DFT results

| formula | space group | system | theory | result |
|---|---|---|---|---|
| trigonal CrZnKF6 | P-31c, no. 163 | - | r2SCAN+U | electron density-of-states effective mass 19 m₀; effective conduction band density of states (300 K) 2e+21 cm⁻³; splitting between the lowest CB and the next like-spin CB 0.00 eV; absolute energy difference between the majority- and minority-spin conduction band edges 0.68 eV; mdh* 24 m₀; effective valence band density of states (300 K) 3e+21 cm⁻³ |
| monoclinic Bi2CeCs3S6 | C2/m, no. 12 | - | hybrid DFT (HSE06) | calculated energy gap 2.84 eV |
| hexagonal In3Ir2NiMg3 | P-62m, no. 189 | 193Ir Mössbauer spectroscopy | DFT (r2SCAN) | Ir isomer shift δ (vs. Ir metal) -0.14 mm/s |
| trigonal Ra2NH | P-3m1, no. 164 | - | r2SCAN+rVV10 | bulk-to-shear modulus ratio 1.74; longitudinal speed of sound 2.69 km s⁻¹; transverse elastic wave velocity vt 1.53 km s⁻¹; mean acoustic wave velocity 1.70 km s⁻¹; TD 174 K; minimum lattice contribution to the thermal conductivity 0.38 W m-1 K-1 |